| formula | case | theory | remark | result |
|---|---|---|---|---|
| O vacancy with 2 N in place of 2 O beside it near the interface of amorphous SiO2 on β-Ga2O3(-201) | 1.0 Å on the β-Ga₂O₃ side of interface 1 | DFT-HSE06 | one site in one model; this method missed its lab check | isotropic N-14 hyperfine coupling of the atom with the most spin (charge state +1) 26.7 MHz |
| V_O with added N near the a-Al₂O₃/a-In₃GaZn₂O₈ interface | 2.6 Å into the a-In₃GaZn₂O₈ from interface 1 | DFT-HSE06 | one site in one model; the defect moves or rebonds away from this site; this method missed its lab check | isotropic N-14 hyperfine coupling of the atom with the most spin (charge state +4) 38.5 MHz |
| an O vacancy with 2 N in place of 2 O beside it near the interface of Al2O3 on cation-terminated In0.5Ga0.5As(001) | 0.1 Å into the In0.5Ga0.5As from interface 1, the upper cation-terminated (001) face of In0.5Ga0.5As against Al2O3 | DFT-HSE06 | one site in one model; this method missed its lab check | isotropic N-14 hyperfine coupling of the atom with the most spin (charge state -1) 32.8 MHz |
| N on O's site near the interface of Al2O3 on Al0.25Ga0.75N(0001) | 1.0 Å into the amorphous Al2O3 from interface 1, the Ga face, (0001), of Al0.25Ga0.75N against Al2O3, at a site bonded to 2 Al + 1 Ga | DFT-HSE06 | one site in one model; this method missed its lab check | isotropic N-14 hyperfine coupling of the atom with the most spin (charge state +2) 33.4 MHz |
| N_O point defect close to the interface of amorphous Al₂O₃ on amorphous InGa₃Zn₂O₈ | interface 1, depth 0.7 Å into a-Al₂O₃, 3 aluminum neighbors | DFT-HSE06 | one site in one model; this method missed its lab check | isotropic N-14 hyperfine coupling of the atom with the most spin (charge state +4) 46.4 MHz |
| near-interface V_Ga-H defect in a pseudomorphic Al₀.₂₅Ga₀.₇₅N/GaN(0001) heterostructure | 4.2 Å into the Al0.25Ga0.75N from interface 1, the Ga face, (0001), of GaN against Al0.25Ga0.75N | DFT-HSE06 | one site in one model; a broken-symmetry spin state; this method missed its lab check | isotropic N-14 hyperfine coupling of the atom with the most spin (charge state +1) 29.0 MHz |
| O vacancy with 2 N in place of 2 O beside it near the interface of amorphous SiO₂ on amorphous InGaZnO₄ | 0.3 Å into the a-SiO₂ from interface 1 | DFT-HSE06 | one site in one model; involves a charge at which two N have bonded as N2 or its anion; the defect moves or rebonds away from this site; this method missed its lab check | isotropic N-14 hyperfine coupling of the atom with the most spin (charge state +3) 26.7 MHz |
| near-interface Ga vacancy, SiO₂ on the polar faces of Al₀.₂₅Ga₀.₇₅N | IF 1, metal-face (0001) Al₀.₂₅Ga₀.₇₅N against SiO₂, depth 3.2 Å in Al₀.₂₅Ga₀.₇₅N, NN: 4 N | DFT-HSE06 | one site in one model; this method missed its lab check | isotropic N-14 hyperfine coupling of the atom with the most spin (charge state 0) 11.6 MHz |
| N_O point defect close to the interface of amorphous HfO₂ on amorphous InGa₃Zn₂O₈ | interface 1, depth 1.1 Å into a-HfO₂, 3 hafnium neighbors | DFT-HSE06 | one site in one model; this method missed its lab check | isotropic N-14 hyperfine coupling of the atom with the most spin (charge state +2) 28.9 MHz |
| near-interface Ga vacancy, SiO₂ on the polar faces of GaN | d = 5.9 Å from interface 1 into GaN, (0001) Ga-face of GaN abutting SiO₂, NN: 4 N | DFT-HSE06 | one site in one model; this method missed its lab check | isotropic N-14 hyperfine coupling of the atom with the most spin (charge state -1) 19.1 MHz |
| interfacial N dangling bond backed by two Al and one Ga, with F added, in Si₃N₄ on the polar faces of Al₀.₂₅Ga₀.₇₅N | at a depth of 1.0 Å in Al₀.₂₅Ga₀.₇₅N, measured from interface 2 between its N face (0001̄) and Si₃N₄ | DFT-HSE06 | one site in one model; the passivant doesn't stay bonded at the defect; the defect moves or rebonds away from this site; its depth differs with its charge; this method missed its lab check | isotropic N-14 hyperfine coupling of the atom with the most spin (charge state -1) 25.9 MHz |
| V_O with added N near the a-Al₂O₃/a-InGaZn₄O₇ interface | 6.4 Å into the a-InGaZn₄O₇ from interface 1 | DFT-HSE06 | one site in one model; this method missed its lab check | isotropic N-14 hyperfine coupling of the atom with the most spin (charge state +4) 51.7 MHz |
| O vacancy with 2 N in place of 2 O beside it near the interface of amorphous HfO₂ on amorphous SiO₂ | 1.2 Å into the a-HfO₂ from interface 1 | DFT-HSE06 | one site in one model; involves a charge at which two N have bonded as N2 or its anion; the defect moves or rebonds away from this site; this method missed its lab check | isotropic N-14 hyperfine coupling of the atom with the most spin (charge state +3) 26.5 MHz |
| N_O point defect close to the interface of amorphous Al₂O₃ on amorphous InGaZnO₄ | mixed Ga/In/Zn coordination (2/1/1), 6.6 Å inside a-InGaZnO₄ from interface 2 | DFT-HSE06 | one site in one model; this method missed its lab check | isotropic N-14 hyperfine coupling of the atom with the most spin (charge state +3) 15.3 MHz |